First-principles data

Crystal, Symmetry, System, Functional, Remark, Result
gaseous AlMe2(SiH3), -, name: dimethyl(silyl)aluminium, binary-encounter-Bethe (BEB) theory on G0W0 levels//ωB97X-D3(BJ), not checked against measurements, Maxwellian EII rate coefficient at kT_e = 2 eV 4.6e-16 m³/s; Maxwellian EII rate coefficient at kT_e = 3 eV 3.7e-15 m³/s; Maxwellian EII rate coefficient at kT_e = 5 eV 2.4e-14 m³/s; Maxwellian EII rate coefficient at kT_e = 10 eV 1.2e-13 m³/s
bare Ir(111) substrate, -, "ordered monolayer of the phosphonic acid C8H19O3P (R-PO(OH)2 → RPO3* + H2, R = octyl), 5.24 × 10¹⁴ molecules/cm², 1 per cell", rev-vdW-DF2, this kind of calculation missed its lab check; such changes were mostly too negative, ΔWF upon coating -2.08 eV
P adatom on Pt(100), -, -, r2SCAN+rVV10, this method missed its lab check on barriers, lowest hopping diffusion barrier 1.375 eV
niobium trialuminide, "I4/mmm, tetragonal", "bound He–vacancy pair, with the vacancy on the Al site,, energetically preferred site on the aluminum sublattice, helium adjacent to 4 Nb and 8 Al", r2SCAN meta-GGA, -, Bader charge on He -0.11 e; QTAIM atomic basin volume of He 6.0 Å3
amorphous gallium-zinc oxide (1:5 Ga:Zn), -, "Zn atom (neighbours O at 1.89, 1.92 and 1.97 Å; nearest metal Zn at 2.82 Å; 2.06 Å from the defect) at an O vacancy (charge +2; the missing O was bonded to 4 Zn; nearest metals Zn at 2.1 Å, Zn at 2.4 Å, Zn at 2.6 Å, Zn at 3.0 Å and Ga at 3.2 Å)", HSE06 ΔSCF on r2SCAN geometries, "not checked against measurements; a learned potential made the glass; includes a lasting rearrangement of the glass; without the cell's charged background, about 0.2 eV higher per unit of positive charge", Zn 2p core-level shift (CLS) from the mean Zn binding energy in the pristine film 1.03 eV
amorphous indium gallium zinc oxide with an atomic ratio of In:Ga:Zn = 1:1:4, -, "Zn atom (bonded to 4 O at 1.90 to 2.13 Å), pristine, quenched model 5", LAK on r2SCAN geometries, such values missed their lab check; a learned potential made the glass, ⁶⁷Zn C_Q 47.1 MHz
baddeleyite (zirconia), -, "Tc_Zr, total magnetic moment 1 μB for q = -2 and 2 μB for q = -3", r2SCAN meta-GGA, the spin is unsure; one charge is never the lowest (negative U); one charge would lose its carrier to a band, "total mass-weighted distortion ΔQ (-2/-3) 9.04 amu^½ Å; max. atomic displacement, -2/-3 0.85 angstrom"
"SrO-terminated (001) surface of tetragonal SrTiO₃, bare before adsorbing 5.0 HF per nm²", -, "reaction HF(g) → HF(surface, split or whole), 1.21 nm² surface cell", HSE06//r2SCAN+rVV10, "not checked against measurements; a rebuilt layer, which a real surface needn't reach", "average reaction energy from zero to this coverage -1.86 eV; avg. reaction energy, initial coverage 2.5 nm⁻², final coverage as stated -1.65 eV"